Simulation summary

1. transition state 3 in the aqueous-phase Ge–Si scission of the SiGe model cluster Ge(SiH3)(OH)2-SiH3 by HF, 3 further explicit waters, etchant at 1 mol/L, associative path; at this point: 2 H transfers: B3LYP-D4/C-PCM d(Ge–Si) for the bond to the leaving group 4.096 Å, imaginary frequency magnitude 918 cm⁻¹
2. the aqueous cleavage of the Si-Si bond of Si(OSiH3)(SiH3)(OH)-SiH3 (a cluster model of silicon with oxygen) by OH⁻, 3 further explicit waters, etchant at 1 mol/L, associative path: ωB97M-V/C-PCM//B3LYP-D4 (remark: this method missed its lab check) G(reactant complex) − G(separated reactants) at 25 °C -19.2 kJ/mol, G_rel of the Si–O bond-forming, H-transfer transition state TS1 (25 °C, zero at separated reactants) 28.4 kJ/mol, ΔG(INT1, adduct) at 25 °C relative to separated reactants -2.9 kJ/mol, ΔG‡ of TS2 (Si–Si scission, 25 °C) measured from the separated reactants -5.4 kJ/mol, G(INT2) − G(separated reactants) at 25 °C (bond broken, new group on the center) -32.2 kJ/mol, Gibbs free energy of TS3 (H transfer) relative to the separated reactants at 25 °C -25.1 kJ/mol